DFT results

1. Heusler ScNi2Sn (Fm-3m): DFT (r2SCAN) ρ 7.80 g/cc, energy above the convex hull of competing phases 4 meV atom⁻¹, cohesive energy Ec 4.68 eV atom⁻¹, DOS at EF 0.57 per eV per atom
2. tetragonal H3Pr (I4/mmm, tetragonal): DFT (r2SCAN) ρ 5.80 g/cc, energy above the convex hull of competing phases 45 meV atom⁻¹ [expt.: H3Pr (amorphous): density = 5.5 g/cm³]
3. Mg2PbP2 (P63/mmc): DFT (r2SCAN) enthalpy of formation -0.5 eV atom⁻¹
4. triclinic As8O11 (P1, triclinic): r²SCAN with independent particles and G0W0's gap independent-particle electronic dielectric constant 3.69, νd 24.7, spread in the absorption edge across light polarizations 0.74 eV, absorption coefficient at 230 nm 14.27 per μm
5. L21 GaPd2Sc: r²SCAN+rVV10 net spin moment 0.0 Bohr magnetons per atom
6. hexagonal Na2Nb2O21P6 (P63/m, hexagonal): r²SCAN, of the electrons alone, at long wavelengths optical refractive index 1.689, Δn 0.058
7. trigonal CSnTiV (P-3m1, trigonal): r²SCAN+rVV10 net spin moment 0.0 Bohr magnetons per atom
8. rhombohedral FeMgO3 (R3, rhombohedral): r²SCAN+U calculated bandgap energy 0.3 eV
9. hexagonal BaPtSn (P-6m2, hexagonal), wavelength: 532, thickness: 10: DFT (PBEsol) minimum plasma frequency over polarization directions 3.75 eV, reflectivity at 532 nm 46 %, localized surface plasmon resonance quality factor −ε1/ε2 at 532 nm 0.35, CIELAB L* 76, redness (a*) 7, color coordinate b* 13
10. tetragonal O12Rb4Re2W (I-42d, tetragonal): DFT (r2SCAN) V/N 22 Å³/atom
11. Mg2GaTe2I3 (P3m1): r²SCAN+rVV10 electron effective mass for density of states calculations 0.30 m0, minimum directional electron effective mass 0.14 m0, heaviest principal electron mass 2.82 m0, interband spacing to the next-higher band at the electron band edge 2.25 eV, hole DOS mass 2.89 m0, hole effective mass in the lightest direction 0.95 m0
12. trigonal GaO6SbSn (P312, trigonal): DFT (r2SCAN) net spin moment 0.0 Bohr magnetons per atom
13. rhombohedral Li2PdPt (R3m, rhombohedral): DFT (r2SCAN) width of the hyperbolic energy window 1.36 eV, chroma C* 2, CIELAB L* 80, redness (a*) 1, color coordinate b* 2, minimum plasma frequency over polarization directions 3.21 eV
14. tetragonal F4LiSc (I41/a, tetragonal): DFT (r2SCAN) lattice thermal conductivity along the most conductive direction at 300 K (BTE, r2SCAN) 5.25 W/mK, phonon mean-free-path at a normalised accumulated thermal conductivity of 0.5 at 300 K (Peierls–Boltzmann equation, r²SCAN) 11.3 nm, isotope-pure κph at T = 300 K, averaged over directions (BTE, r2SCAN) 5.17 W/mK, four-phonon scattering fraction for heat-carrying modes at 300 K from the Boltzmann transport equation with r2SCAN 8 %
15. tetragonal Ag5KSe (P4/nmm, tetragonal): r²SCAN+rVV10, from the Fermi surface mean plasma energy ħω_p 3.71 eV
16. tetragonal Ag2As2Sr (I4/mmm, tetragonal): r²SCAN+rVV10 V/N 22 Å³/atom
17. tetragonal Ba2CdO6W (I4/m, tetragonal): a calculation of effective masses (r²SCAN on HSE06's structure, without spin-orbit coupling) average hole effective mass (r2SCAN) 1.01 m0, electron effective mass for density of states calculations 3.36 m0, minimum directional electron effective mass 1.82 m0, heaviest principal electron mass 2.12 m0, interband spacing to the next-higher band at the electron band edge 0.58 eV, hole DOS mass 9.42 m0
18. BaB2O2(OH)2 (C2/m): DFT (r2SCAN) (remark: without LO-TO splitting) ω_max(Γ) 2802 1/cm
19. monoclinic BrClCsF (Cm, monoclinic): r²SCAN+rVV10 net spin moment 0.0 Bohr magnetons per atom
20. triclinic Br2Te2Th (P-1, triclinic): an independent-particle absorption spectrum (r²SCAN+D4, shifted to HSE06's gap) (remark: by direct transitions alone, 0.11 eV above the indirect gap) photon energy at α = 1 × 10⁴ cm⁻¹ 2.01 eV
21. cubic AgCdInLu (F-43m, cubic): DFT (r2SCAN) net spin moment 0.0 Bohr magnetons per atom
22. monoclinic Ga3Y5 (C2/m, monoclinic): DFT (r2SCAN) total solar absorptance of a smooth, flat surface 47 %, localized surface plasmon resonance quality factor −ε1/ε2 at 633 nm 0.05, reflectivity at 633 nm 50 %, light transmittance τv of a layer of thickness 10 nm under daylight illumination 32 %, reflectance difference between polarizations at 633 nm 5 points, median-to-maximum ratio of the plasma frequencies along the three principal axes 0.66
23. monoclinic Se2Te (C2, monoclinic): optB86b-vdW calculated direct band gap 0.26 eV
24. tetragonal Cu2MoTe4 (I-42m, tetragonal): r²SCAN+rVV10 with independent particles and HSE06's gap, where absorption reaches 1 per μm (remark: by direct transitions alone, 0.24 eV above the indirect gap) photon energy at α = 1 × 10⁴ cm⁻¹ 1.04 eV